First-principles data

zinc blende Ga0.75Sc0.25N doped with 2.08% In on the cation sites, zero stress, one Ga35Sc12InN48 special quasirandom structure (SQS) | r2SCAN+rVV10 | average volume per cation: 24.23 Å³
AlN (wurtzite), Y content 16.7% of cation sites, (0001) film, εxx = εyy = 0%, single SQS cell (Al40Y8N48), single ferroelectric domain | r2SCAN (remark: not checked against measurements) | e33 piezoelectric coefficient: 1.74 C m⁻² | e31 piezoelectric coefficient: -0.72 C m⁻² | e15 piezoelectric coefficient: -0.38 C m⁻² | effective piezoelectric stress coefficient e31,f of a clamped film: -1.41 C m⁻²
Cl-covered Co(0001) (7.1 Cl atoms per nm² on the terrace), etch step *CoCl + *Cl → CoCl2(g) (the Co is an adatom, and takes Cl from the terrace), lateral cell area of 0.84 nm² | rev-vdW-DF2//r2SCAN+rVV10 (remark: not checked against measurements; the open-shell product is less sure) | ΔE_rxn (to separated products): 2.11 eV | ΔE_des of the volatile product from its most stable adsorbed configuration located: 2.60 eV
free-standing HfO2 slab (parent phase: monoclinic P21/c, orientation: (010), cation layers: 6), 2 O adsorbed as peroxide per 26 Å² cell on each surface | HSE06 on r2SCAN+rVV10 geometries (remark: not checked against measurements; the k-mesh can miss a band edge) | depth of the bulk conduction band minimum below the mean vacuum level of the two faces: 3.29 eV
Pt/Si(100)-p(2×2) (single adatom, clean surface with buckled dimers), reactive adsorption included | rev-vdW-DF2 (remark: the same calculation in r2SCAN+rVV10 missed its lab check; an atom lies within the surface; it reacts with the surface, and a lower structure may well be missing; the program warned about an electronic state) | adatom binding energy Eb, free-atom reference (positive = bound): 5.51 eV
clean Ru(0001) surface, MoO2Cl2 adsorbed on a full inhibitor layer of aniline (bound by aniline → C6H6N* + ½ H2; 1.9 per nm²), less one molecule per cell,, 10 Pa gas pressure, 1.57 nm² cell | transition-state theory on optB88-vdW//r2SCAN+rVV10 (remark: not checked against measurements; with estimated vibrations) | lg θeq for molecular adsorption at 400 °C, with no reactions considered: 0.0
indium zinc oxide (amorphous, 1 In per 1 Zn), In atom (neighbours O at 2.11, 2.14, 2.18, 2.23 and 2.32 Å; nearest metal Zn at 3.03 Å; 4.65 Å from the defect) at an O vacancy (charge +1; the missing O was bonded to 2 In and 1 Zn; nearest metals In at 1.9 Å, In at 2.0 Å, Zn at 2.1 Å, Zn at 3.4 Å and Zn at 3.4 Å) | HSE06 on r2SCAN geometries (remark: not checked against measurements; a learned potential made the glass; it may ionize in a larger cell; this method's Ga and In couplings were 30 to 70% too small in two measured radicals; the isotropic part lacks core polarization; this form is never the stable one in HSE06) | isotropic hyperfine interaction with the indium-115 nucleus: 157 MHz | principal hyperfine parameter Aii of ¹¹⁵In (smallest in magnitude): 154 MHz | ¹¹⁵In HFCC (intermediate-magnitude principal component): 154 MHz | principal ¹¹⁵In hyperfine coupling constant of greatest magnitude: 164 MHz
Hf (space group P63/mmc), N at a vacancy trap site, N coordinated by 5 Hf, vacancy formation energy included, N from NH3 releasing H2 | r2SCAN+rVV10 on rescaled r2SCAN geometries (remark: not checked against measurements; a site further from the vacancy may bind it more) | solution energy E_sol excluding zero-point energy: -0.28 eV | energy of dissolution (r2SCAN ZPVE included): -0.71 eV
NH2/NH-terminated a-Si3N4 (4.3 NH2 nm⁻², 4.3 NH nm⁻²), reacted NF3 (split into N2 (with N from the slab, with no bond to the surface), 2 × F (on Si) and HF (with H from the slab, with no bond to the surface)), adsorbed at an areal density of 0.86/nm² | r2SCAN on r2SCAN+rVV10 geometries (remark: one small patch, and a learned potential made the glass; the surface is metastable, as it has a lower form; other products may be lower) | vacuum level with the adsorbate relative to that of the adsorbate-free surface: 0.86 eV
MgO (space group Fm-3m), point defect Y(Mg), q = +1 | r2SCAN | separation between the yttrium atom and each of its 6 nearest oxygen atoms: 2.19 Å | Y–O stretching force constant for the 6 nearest O neighbors: 6.8 eV/Å²
α-Al2O3 (space group R-3c), point defect C(i), total magnetization (μB): 1 for q = -1, 0 for q = -2 | DD-r2SCAN | trap level Et − Ev (-1/-2): 6.60 eV | trap depth Ec − Et (-1/-2): 3.55 eV
isolated neutral Cl–Hf atom pair, lowest-energy electronic solution found, vs. two non-interacting atoms | scalar-relativistic PBE0 (remark: not checked against measurements) | two-body interaction energy at 0.7 Å separation: 533.6 eV | two-body interaction energy at 0.8 Å separation: 328.1 eV | two-body interaction energy at 0.9 Å separation: 204.6 eV
indium gallium oxide (amorphous, 3 In per 1 Ga), In atom (bonded to 6 O at 2.12 to 2.30 Å), quenched, defect-free, sample ID 1 | LAK on r2SCAN geometries (remark: such values missed their lab check, which had only other elements; a learned potential made the glass) | ¹¹⁵In C_Q: -119 MHz
BF2 adsorbed on W(110) | rev-vdW-DF2 (remark: this method missed its lab check) | formation energy relative to HF(g), BH3(g) and H2(g): -3.45 eV
reaction Al(C2H5)* → Al* + C2H5* on Al/Sc-terminated Al3Sc(111) precovered with 13.8 Al per nm², simulation cell of 1.16 nm² in the surface plane | optB88-vdW//rev-vdW-DF2 (remark: this method puts whole depositions too far uphill) | reaction energy E_rxn, non-interacting separate adsorbates: 0.32 eV
gas-phase reaction Si(CH3)3(OCH3) + Si(O)(OSiH3)3 → Si(CH2)(CH3)2(OCH3) + Si(OH)(OSiH3)3, second reactant: a molecular model of a non-bridging oxygen, which is an Si-O radical; surface modeled: silica | transition-state theory with Eckart tunneling on PW6B95-D3(BJ)//ωB97X-D3(BJ) (remark: not checked against measurements; overstated, as the saddle lies below the reactants) | decadic logarithm of the reaction rate constant in cm³ per molecule per second at 100 °C in the high-pressure limit: -13.5 | decadic logarithm of the reaction rate constant in cm³ per molecule per second at 200 °C in the high-pressure limit: -14.4 | decadic logarithm of the reaction rate constant in cm³ per molecule per second at 300 °C in the high-pressure limit: -14.9 | decadic logarithm of the reaction rate constant in cm³ per molecule per second at 400 °C in the high-pressure limit: -15.2
surface reaction Zn(C2H5)(hfac)(ads) → Zn(C2H5)(ads) + hfac(ads) on Cu(111), hfac: hexafluoroacetylacetonate | harmonic transition-state theory on RPBE//rev-vdW-DF2 | log10 of the reverse rate coefficient in s⁻¹ per surface site at 300 °C, for unit coverages of the reacting species: 11.9 | base-10 logarithm of the reactive sticking coefficient at 300 °C: -11.4
indium zinc oxide (amorphous, 1 In per 3 Zn), Zn atom (bonded to 4 O; to 5 O without the defect; 3.38 Å from the defect) at interstitial H (charge -1; as H on metal; nearest metals Zn at 1.6 Å, Zn at 1.8 Å, In at 2.2 Å, Zn at 2.6 Å and Zn at 3.4 Å) | LAK on r2SCAN geometries (remark: such values missed their lab check; a learned potential made the glass; usually not the lowest form at this charge; includes a lasting rearrangement of the glass) | electric quadrupole interaction constant C_Q(⁶⁷Zn): -17.4 MHz
isolated neutral Ga–Se atom pair, lowest-energy electronic solution found, vs. two non-interacting atoms | scalar-relativistic r2SCAN (remark: not checked against measurements) | two-body interaction energy at 0.25 Å separation: 10688.7 eV | two-body interaction energy at 0.3 Å separation: 7004.8 eV | two-body interaction energy at 0.35 Å separation: 4627.6 eV | two-body interaction energy at 0.4 Å separation: 3198.6 eV | two-body interaction energy at 0.45 Å separation: 2297.0 eV | two-body interaction energy at 0.5 Å separation: 1672.9 eV
amorphous InGaZnO4 with 6.9×10¹⁴ OH/cm², reaction O-H* + AlMe3 → O-AlMe2* + CH4 (first ligand exchange), 1.16 nm² slab cell | ωB97M-V//r2SCAN+rVV10 (remark: not checked against measurements; one patch of a glass that a learned potential made) | reactant adsorption energy (negative if bound): -1.79 eV | net reaction energy including product desorption, from separated reactants to separated products: -3.05 eV | reaction energy at the most stable site found, from separated reactants to separated products: -3.13 eV | reaction energy from separated reactants to adsorbed products, before desorption: -3.35 eV | desorption energy of the gaseous product: 0.30 eV
hydrogenated amorphous silicon nitride (a-SiN:H, 20 at.% H, Si44N62H26 supercell), one NH3 molecule, diffusion bottleneck in a single cell, Si7N7 ring, centred 1.45 Å from the closest atom of the pristine glass, closest contact H···H at 1.67 Å | PBE0-D3(BJ) on r2SCAN+rVV10 geometries (remark: not checked against measurements; the glass is a bond-switching model; bonds of the glass change; for the intact gas, which may also react with the glass; a lower path may be missing) | overall permeation barrier along the optimal minimum-energy path (MEP) through the glass, referenced to the isolated gas species: 2.40 eV
aqueous-phase [As(C6H4O2)(OH)], trigonal pyramidal, singlet, ligand bound by 2 phenolic O; ligand, in any protonation state: catecholate | ωB97M-V/SMD//B3LYP-D4 with no outer waters | Wiberg bond order from As to the ligand's phenolic O: 0.73 | As–OH Wiberg bond index: 0.82
amorphous indium gallium zinc oxide with an atomic ratio of In:Ga:Zn = 1:3:2, O atom (bonded to 1 In and 2 Ga; 3.04 Å from the defect) at an O vacancy (charge 0; the missing O was bonded to 2 In, 1 Ga and 1 Zn; nearest metals In at 1.4 Å, Ga at 1.6 Å, In at 2.5 Å, Zn at 2.6 Å and Ga at 3.7 Å) | r2SCAN (remark: such values missed their lab check; a learned potential made the glass) | ¹⁷O NMR quadrupolar coupling parameter C_Q: 3.78 MHz | quadrupolar asymmetry parameter ηQ: 0.22
gas-phase dissociative electron attachment e⁻ + GaH2Me → GaHMe⁻ + H | B2GP-PLYP-D3(BJ)//ωB97X-D3(BJ) (remark: not checked against measurements) | thermochemical threshold at 0 K: 2.40 eV